Within r2SCAN+rVV10, the reaction C2H5S* → C2H4 + SH* at a full inhibitor layer of diethyl sulfide (bound by Et2S → C2H5S* + C2H5*; 2.7 per nm²) on W(110) (clean surface) (supercell area of 1.48 nm²) is found to have a partial charge of the reacting S atom at the transition state from Bader analysis of -0.88 e and a partial charge of the reacting H atom at the transition state from Bader analysis of 0.12 e.
Within r2SCAN + defect scattering theory, chlorine substituting for silicon in niobium disilicide (space group P6₂22) (remark: not checked against measurements) is found to have a Tr(Δρ_0)/(3c) (c → 0) of 37.2 μΩ cm per at.%, an a-axis residual resistivity per atomic percent in the dilute limit of 40.0 μΩ cm per at.% and a specific residual resistivity along the c axis (dilute limit) of 31.6 μΩ cm per at.%.
Within HSE06 ΔSCF on r2SCAN+rVV10 geometries, a W atom (bonded to 6 C) of intact adsorbed W(CO)6 on bare α-Al2O3(0001) (coverage 0.73 per nm²) (remark: its lab check passed, but had no case like this; its calibration, in a metal, may not carry over; less sure, as electrons probably drifted into a level that the hole pulls down; less sure for a transition metal in a compound) is found to have a W 4f7/2 core ionization energy (relative to the vacuum level of the surface with no adsorbate, calibrated using one experimental peak) of 39.06 eV.
the unimolecular decomposition of GaOF(g) to GaF(g) and O(g) was studied in PBE0-D3(BJ)//ωB97X-D3(BJ) (remark: not checked against measurements), where its BDE(0 K) equals 2.70 eV.
Within rev-vdW-DF2, Al(Me-amd)(C2H5) adsorbed on Al-terminated RuAl(100) (Me-amd: N,N'-dimethylacetamidinate) (remark: this method missed its lab check) is found to have a formation energy ΔE_f with respect to solid aluminum and gaseous CH₄, NH₃ and H₂ of 3.49 eV.
Within DD-r2SCAN, boron substituting for silicon in zircon-type hafnium silicate (lowest-energy configuration for each charge state) (remark: not checked against measurements) is found to have a relaxation volume ΔV_rel of the 0 charge state of -5.3 Å³.
c-[CCH(O)CH₂CHCHCH]* + O* → c-[CCH(O)CHCHCHCH]* + OH* on Ru(101̄1) was studied in r2SCAN+rVV10//rev-vdW-DF2 (remark: not checked against measurements), where its Δ_rE for separately adsorbed species equals 0.02 eV.
Within r2SCAN+rVV10, atomic nitrogen on hydrogen-terminated silicon (111) with one hydrogen per top-layer silicon atom (surface concentration 0.87E14 cm-2) (remark: at best metastable, as a reacted form is lower in r2SCAN+rVV10; a bond of the surface opens) is found to have a vacuum level shift ΔE_vac due to adsorption of -0.03 eV and a magnitude of the net Hirshfeld spin moment on the adsorbate of 0.03 Bohr magnetons.
Within r2SCAN on r2SCAN+rVV10 geometries, the reaction In-O + H2O → In-OH + H-O of one molecule with one In-O bond in InGaZnO₄ glass (at one representative 2.19 Å In–O bond, attacked In coordinated by 6 O, leaving O by 4 In at 108°, 112° and 139° to that bond) (remark: barely checked against measurements; a learned potential made the glass; probably about 0.2 eV too low, to judge by coupled cluster on molecules; the search is unsure in glasses with a metal; the attacked bond doesn't fully break) is found to have a ΔE‡ (relative to the separated gas molecule and glass) of 1.38 eV.
The etch step (*Ge)2(*GeH)Ge(OH) + HCl(g) → (*Ge)2(*GeH)GeCl + H2O(g) (HCl replacing OH) on (2×1)-reconstructed Ge(100) surface with one OH/H pair on every dimer and all OH on the same side of the row (at the Ge that starts bonded to O at 1.80, Ge at 2.44, Ge at 2.45 and Ge at 2.52 Å, whose 1.80 Å bond breaks, 1.28 nm² cell) was studied in rev-vdW-DF2//r2SCAN+rVV10 (remark: not checked against measurements), where its energy of the separated products relative to the separated reactants equals -0.64 eV, its reaction energy before product desorption (relative to isolated reactants) equals -1.22 eV and its desorption energy of the gas-phase product equals 0.59 eV.
An In atom (bonded to 5 O; 3.85 Å from the defect) at an O vacancy (charge +2; the missing O was bonded to 2 In, 1 Ga and 1 Zn; nearest metals Zn at 1.9 Å, Ga at 2.0 Å, In at 2.4 Å, In at 2.6 Å and Ga at 3.3 Å) in amorphous phase of In-Ga-Zn-O with 2:1:2 cation stoichiometry was studied in LAK on r2SCAN geometries (remark: such values missed their lab check, which had only other elements; a learned potential made the glass; the sign means little, as η is near 1), where its C_Q(¹¹⁵In) equals -143 MHz.
Within optB88-vdW//rev-vdW-DF2, Mo(CO)₆(ads) on NH-precovered Mo(110) with a NH areal density of 4.6 × 10^14 cm⁻² (A = 1.75 nm²) (remark: the same calculation in rev-vdW-DF2 missed its lab check on clean surfaces) is found to have an E_ads (negative if bound) of -4.27 eV and a change in E_ads with respect to the pristine surface (positive = less strongly bound) of 0.13 eV.
Within LDA, TiO₂ (anatase, 12 f.u.) with 2 of the Ti sites occupied by Er and 1 of the O sites vacant (most favorable arrangement found, P1 symmetry, no external stress, a ≤ b in the ideal anatase frame) (remark: not checked against measurements) is found to have a lattice parameter along the a axis of 3.757 angstrom, a cell length b of 3.811 angstrom, a lattice parameter c of 9.911 angstrom, a cell volume divided by the number of formula units of 35.47 Å³ and a largest deviation of α, β or γ from 90° of 0.4 deg.
Within scalar-relativistic MP2, an isolated neutral Pt–Hg atom pair (lowest state identified, spin-unrestricted SCF) (remark: unlike r2SCAN's) is found to have a N↑ − N↓ at 0.45 Å separation of 2.
the aqueous cleavage of the Si-O bond of Si(OPO(OH)2)(OSiH3)2-OSiH3 (a cluster model of SiO2) by water (extra explicit H2O: 3, medium: pure water, mechanism: associative) was studied in ωB97M-V/C-PCM//B3LYP-D4 (remark: this method missed its lab check), where its ΔG‡ of TS4 (Si–O bond scission) measured from the separated reactants at 25 °C equals 45.0 kJ mol⁻¹ and its ΔG(separated reactants → product complex) at 25 °C equals 3.4 kJ mol⁻¹.
Mode I cleavage on (110) in niobium carbide (space group Fm3̄m) (cleavage across an interplanar gap of 1.58 Å, exposing Nb and C atoms on each side) was studied in r2SCAN+rVV10 on r2SCAN geometries (remark: not checked against measurements; r2SCAN probably overstates the clean faces' magnetism), where its ideal work of separation W_sep to create two unrelaxed surfaces equals 8.00 J m⁻² and its rigid-block cohesive strength estimated at the separation of maximum traction in r2SCAN equals 49.9 GPa.
An In atom (bonded to 6 O; 3.89 Å from the defect) at an O vacancy (charge 0; the missing O was bonded to 3 In; nearest metals In at 1.7 Å, In at 2.0 Å, In at 2.6 Å, In at 3.8 Å and In at 3.8 Å) in In₂O₃ in the amorphous phase was studied in HSE06 on r2SCAN geometries (remark: such values missed their lab check, which had only other elements; a learned potential made the glass; it may ionize in a larger cell), where its C_Q(¹¹⁵In) equals -162 MHz.
Within r2SCAN-D4//ωB97X-D3(BJ), the gas-phase dissociative electron attachment e⁻ + Cu(nacnac)(PH3) → Cu(PH3)⁻ (as loosely held pieces) + nacnac (nacnac: N,N'-dimethyl-2,4-pentanediiminato) (remark: not checked against measurements) is found to have a 0 K thermochemical limit for the reaction of 3.57 eV.
Within HSE06, selenium substituting for oxygen in α-quartz silica (lowest-energy configuration for each charge state) (remark: the supercell may bias an open shell's anisotropy; not checked against measurements) is found to have a CTL (+1/0) referenced to the valence band edge, cell volume changed hydrostatically by -1.5% of 2.078 eV, a CTL (+1/0) referenced to the valence band edge, cell volume changed hydrostatically by +1.5% of 2.008 eV, a (+1/0) charge transition level above the VBM at -2% biaxial strain in the (001) plane of 2.138 eV, a (+1/0) charge transition level above the VBM at +2% biaxial strain in the (001) plane of 1.932 eV, an ε(+1/0) − E_VBM for the lowest-energy orientation under [100] uniaxial stress at -1% strain of 2.066 eV and an ε(+1/0) − E_VBM for the lowest-energy orientation under [100] uniaxial stress at +1% strain of 2.011 eV.
B on Si's site next to interstitial H in β-Si3N4 (space group P63/m) (net spin 1 μB at charge -1 and 0 μB at charge -2, in a metastable form at charge -2) was studied in DD-r2SCAN (remark: one charge is never the lowest (negative U); it has rearranged away from the named sites; the pair isn't bound at some charges; one vibration describes it poorly; from an extrapolated curve; such barriers missed their lab check, and real ones can be far lower), where its hole capture barrier E_b (classical, CCD, initial charge state q = -2) equals 1.42 eV.
When CoSi2 (Fm-3m) is measured, a = 5.367 Å (CaF2 type (C1), X-ray diffraction). Within RPBE, CoSi2 (space group Fm-3m) (fluorite-type structure) is found to have a unit-cell edge length a of 5.386 angstrom.
Within ωB97M-V//ωB97X-D3(BJ), the gas-phase silylation Rh(C2H4)2(acac) + Si2H6 → Rh(C2H4)2(SiH3) + SiH3OC(CH3)(CHC(CH3)(O)) (acac: acetylacetonate) is found to have a transmission coefficient κ (Eckart tunneling, highest TS, 100 °C) of 1, a transmission coefficient κ (Eckart tunneling, highest TS, 200 °C) of 1, a transmission coefficient κ (Eckart tunneling, highest TS, 300 °C) of 1 and a transmission coefficient κ (Eckart tunneling, highest TS, 400 °C) of 1.
CH₃CH(CH)O adsorbed on the (131) surface of C54-phase TiSi₂ with mixed Si/Ti termination (lattice parameters a < b < c) was studied in optB88-vdW//rev-vdW-DF2 (remark: the same calculation in rev-vdW-DF2 missed its lab check), where its energy of formation from CH₄(g), H₂O(g) and H₂(g) equals 1.11 eV.
an isolated neutral K–Nb atom pair (lowest electronic state found, head-on collision, vs. center-of-mass energy) was studied in scalar-relativistic Hartree-Fock (remark: not checked against measurements), where its minimum approach distance at an energy of 3 eV equals 2.151 angstrom, its minimum approach distance at an energy of 10 eV equals 1.735 angstrom, its minimum approach distance at an energy of 30 eV equals 1.410 angstrom, its minimum approach distance at an energy of 100 eV equals 1.077 angstrom, its minimum approach distance at an energy of 300 eV equals 0.817 angstrom and its minimum approach distance at an energy of 1000 eV equals 0.563 angstrom.